DFT results

formula  symmetry  system  functional  remark  result
amorphous phase of In-Ga-Zn-O with 1:1:2 cation stoichiometry  -  Zn atom (bonded to 4 O; 3.64 Å from the defect) at an O vacancy holding two H (charge 0; as two H on metals; the missing O was bonded to 1 In, 1 Ga and 2 Zn; nearest metals In at 1.9 Å, Zn at 2.4 Å, Zn at 2.4 Å, Ga at 2.7 Å and Zn at 3.4 Å)  r²SCAN  such values missed their lab check; a learned potential made the glass; includes a lasting rearrangement of the glass  nuclear quadrupole coupling constant C_Q of ⁶⁷Zn 27.0 MHz; η_Q 0.28
MoO2Cl2* dissociation to MoOCl2* + O* on Zn/Mo(110) with 14.3 Zn atoms/nm²  -  1.12 nm² of surface per periodic cell  r²SCAN+rVV10//rev-vdW-DF2  the same calculation in rev-vdW-DF2 missed its lab check on clean surfaces' barriers  forward activation barrier from the adsorbed reactant 1.37 eV; TS energy vs. gas-phase reactant -0.42 eV; transition-state energy relative to that on the clean surface, both referenced to the gas phase 4.79 eV
alpha-GaN  -  K in an interstitial position (K_i)  DD-RSH-CAM  a lower state may be missing; this method missed its lab check  most positive stable charge state 1 e; lowest stable defect charge state 0.00 e
*Rh(C2H5)(CO)2 + *H → *Rh(CO)2 + *C2H6 on the mixed Al/Rh-terminated RhAl(110) surface  -  -  optB88-vdW//rev-vdW-DF2  this method puts whole depositions too far uphill  Δ_rE for separately adsorbed species -0.59 eV
gas-phase dissociative ionization e⁻ + InMeI → InI + CH3⁺ + 2 e⁻  -  -  B2GP-PLYP-D3(BJ)//ωB97X-D3(BJ)  not checked against measurements  thermochemical reaction threshold ΔE(0 K) 10.32 eV
alpha-quartz SiO2  P3221, No. 154  As atom occupying an O lattice site (As_O), ground-state structure at each charge state q  r²SCAN  not checked against measurements  minimum principal component of the elastic dipole tensor, charge state -1, Fermi level at the valence band maximum (positive for expansion) 3.9 eV; intermediate principal value of the force dipole tensor (elastic dipole, positive for dilation of the crystal) in the -1 charge state, E_F at the valence band top 7.0 eV; highest principal component of the elastic dipole tensor, P_max (charge state -1, Fermi level at the valence band maximum, positive for expansion of the host) 14.9 eV
gaseous SeH  -  name: selenium monohydride  ωB97M-V//ωB97X-D3(BJ)  -  electron affinity E(optimized neutral) − E(optimized anion) 2.07 eV
CCHCHCHO* + O* -> CCHCHCO* + OH* on Ru (10-11)  -  -  r²SCAN+rVV10//rev-vdW-DF2  not checked against measurements  Δ_rE for separately adsorbed species 0.07 eV